Compound, Symmetry, Case, Functional, Remark, Result
polar Pca2_1 ZrO₂(001) slab between the Ti faces of two TiN(111) electrodes shorted together, -, "8 cation planes thick, rock-salt TiN strained to fit the film, abrupt single-domain model, polarization counted from cubic fluorite, with 1/2 O removed and 1/2 N added for each outermost cation at its top interface, polarized toward the top interface, at the interface that the polarization points toward", r2SCAN+rVV10, not checked against measurements; the film reconstructed here, density of atomic contacts across the interface between film-side Zr and electrode-side Ti 26.3 per nm²; shortest Zr(film)–Ti(electrode) distance 2.86 angstrom; interatomic distance averaged over Zr(film)···Ti(electrode) contacts 3.28 angstrom
zinc-blende ZnS, F-43m, "Pb on Zn's site, charge 0, atom: S with 3 Zn at 2.31 Å and 1 Pb at 2.74 Å, 2.7 Å from the defect", r²SCAN, -, QTAIM atomic charge of S in the ground state -0.96 e; Bader charge difference Δq of S (defective minus pristine crystal) -0.02 e
one adsorbed Re atom on an Pt(111) substrate, -, -, transition-state theory on RPBE with r2SCAN+rVV10's prefactor, "the same calculation in r2SCAN+rVV10 missed its lab check on barriers; the prefactor is assumed, and may be tenfold off", surface exchange rate per path for the adatom at 25 °C 7.9 s⁻¹; surface exchange rate per path for the adatom at 100 °C 1900 s⁻¹; surface exchange rate per path for the adatom at 250 °C 970000 s⁻¹; surface exchange rate per path for the adatom at 400 °C 3.1e+07 s⁻¹
a-Ga-Zn-O (cation ratio Ga:Zn = 1:2), -, "Zn atom (bonded to 4 O; 3.87 Å from the defect) at an O vacancy holding two H (charge 0; as two H on metals; the missing O was bonded to 4 Zn; nearest metals Zn at 1.6 Å, Zn at 1.8 Å, Zn at 2.3 Å, Zn at 2.6 Å and Zn at 3.4 Å)", HSE06 on r2SCAN geometries, such values missed their lab check; a learned potential made the glass, ⁶⁷Zn quadrupole coupling constant (C_Q) 27.2 MHz
c-boron nitride, -, "Au interstitial defect (Auᵢ), Δμ_i = 0 for all elements, relative to the elemental phases", HSE, a lower state may be missing; the guest may have taken a host atom's site; not checked against measurements, E_form at the VBM (q = +2) 16.85 eV
"one Cd atom on suspended single-layer 1T-PtSe₂ with a closest-spaced pair of V_Se, one per face", -, -, HSE06+rVV10 on r2SCAN+rVV10 geometries, not checked against measurements; leaving the opening costs more, penetration barrier through the sheet from the landing site 0.99 eV
alpha-quartz silica, P3₂21, "Ge–vacancy defect pair (GeSi–VO), overall spin moment 0 μB when the defect charge is +2, 1 μB when it is +1", HISS, "one charge is never the lowest (negative U); an unsure charge correction; the carrier changes its orbital on the way; one vibration describes it poorly; such barriers missed their lab check, and real ones can be far lower", "Marcus barrier for electron capture in charge state +2 0.88 eV; classical hole-capture energy barrier from the crossing of the configuration-coordinate curves, initial charge +1 0.09 eV; Marcus hole-capture barrier, q = +1 0.00 eV"
gallium nitride, -, "S–vacancy defect pair (SN–VGa), charge +1, spin 3/2, about C3v symmetry, nucleus: Ga with 4 N at 1.94 to 1.98 Å, 4.95 Å from the atom with the most spin", HSE, the ground state is unsure; the isotropic part lacks core polarization, gallium-69 contact hyperfine constant -2.33 MHz; ⁶⁹Ga anisotropic hyperfine parameter b (A∥ = a + 2b) 0.19 MHz